Calculated properties

Calculations on Y₃CF₅ in P6̄2m, no. 189 (at 2 GPa) with r²SCAN yield a dilatation ΔV/V of -2.694 %. Calculations on ordered Ta₀.₅Nb₀.₅Ru in I4/mmm, no. 139 (at 2.5 GPa) with GGA-PBE yield a dilatation ΔV/V of -0.994 %. With r²SCAN+rVV10, we obtain for SrSnBr₄ in P4/nmm, no. 129 (at 1 GPa) a dilatation ΔV/V of -4.064 %. With GGA-PBEsol, we obtain for WS₃ in P6/mmm, no. 191 (at 4 GPa) a dilatation ΔV/V of -4.725 %. With GGA-PBE, we obtain for ordered Ta₀.₅Nb₀.₅C in P6̄, no. 174 (at 5 GPa) a dilatation ΔV/V of -2.063 %. Calculations on Sr₂IrNiO₆ in I4/m, no. 87 (at 4 GPa) with GGA-PBE yield a dilatation ΔV/V of -2.656 %. With GGA-PBE, we obtain for GeSb₂Te₄ in I4̄m2, no. 119 (at 1 GPa) a dilatation ΔV/V of -2.381 %. With r²SCAN, we obtain for KBiO₂ in R3̄m, no. 166 (at 2.5 GPa) a dilatation ΔV/V of -3.022 %. With r²SCAN, we obtain for ScTiN₂ in P4/mmm, no. 123 (at 5 GPa) a dilatation ΔV/V of -1.915 %. Calculations on ordered Hf₀.₅Ti₀.₅V₂H₄ in I4̄, no. 82 (at 16 GPa) with r²SCAN yield a dilatation ΔV/V of -7.455 %. Calculations on LaLuO₃ in R3̄c, no. 167 (at 12 GPa) with GGA-PBEsol yield a dilatation ΔV/V of -7.112 %. With GGA-PBEsol, we obtain for CaHf₂W₂S₆ in P4/mmm, no. 123 (at 5 GPa) a dilatation ΔV/V of -4.457 %.